Calculated properties

Within transition-state theory on HSE06-D3(BJ)//r2SCAN+rVV10, the etch step (*O)2SiF2 + HF(g) + H2O(g) → (*O)SiF3 + *OH + H2O(g) (HF breaking the Si-O back bond, with H2O as the proton's relay; once the site has reacted with 1 HF) on α-cristobalite SiO₂(101) with an F coverage of 4.9 nm⁻² (surface area of 1.63 nm² per cell) (remark: r2SCAN+rVV10 missed its lab check on barriers) is found to have a log10 of the rate constant of crossing the barrier in s⁻¹ (from the adsorbed state, 25 °C) of -1.4, a log10 of the rate constant of crossing the barrier in s⁻¹ (from the adsorbed state, 250 °C) of 3.6 and a log10 of the rate constant of crossing the barrier in s⁻¹ (from the adsorbed state, 600 °C) of 6.2.
Within transition-state theory on HSE06-D3(BJ)//r2SCAN+rVV10, the reaction PCl2* → PCl* + Cl* (decomposition of an adsorbed fragment; the group's Cl moves to a surface Si atom that is two bonds from its site, and its P atom bonds to a surface Si atom that is two bonds from its site) at the two atoms of one dimer (Si-PCl2 and Si-Cl) on otherwise clean Si(001)-2×1 (2.36 nm² cell) (remark: r2SCAN+rVV10 missed its lab check on barriers; a bare dimer is flat rather than buckled in some state) is found to have a log10 of the rate constant of crossing the barrier in s⁻¹ (400 °C) of 9.5, a log10 of the rate constant of crossing the barrier in s⁻¹ (600 °C) of 10.2, a log10 of the rate constant of crossing the barrier in s⁻¹ (800 °C) of 10.7 and a log10 of the rate constant of crossing the barrier in s⁻¹ (1000 °C) of 11.0.
Within transition-state theory on rev-vdW-DF2//r2SCAN+rVV10, the reaction H* + H* → H2(g) (recombinative desorption) at the two atoms of one dimer (Ge-H and Ge-H) on H/Si(001)-(2×1) (A = 2.36 nm² per surface cell) (remark: r2SCAN+rVV10 missed its lab check on barriers) is found to have a log10 of the rate constant of crossing the barrier in s⁻¹ (400 °C) of -1.0, a log10 of the rate constant of crossing the barrier in s⁻¹ (600 °C) of 2.4, a log10 of the rate constant of crossing the barrier in s⁻¹ (800 °C) of 4.5 and a log10 of the rate constant of crossing the barrier in s⁻¹ (1000 °C) of 6.0.
Within transition-state theory on r2SCAN+rVV10, the etch step *MoO2Cl + *Cl → MoO2Cl2(g) (the Mo is an adatom, and takes Cl from the terrace) on Mo(110) with 0.9 Cl per nm² on its terrace (1.12 nm² cell) (remark: not checked against measurements; a higher saddle may lie on the way; the products lie above the transition state) is found to have a log10 of the rate constant of crossing the barrier in s⁻¹ (25 °C) of 1.4, a log10 of the rate constant of crossing the barrier in s⁻¹ (250 °C) of 6.3 and a log10 of the rate constant of crossing the barrier in s⁻¹ (600 °C) of 9.0.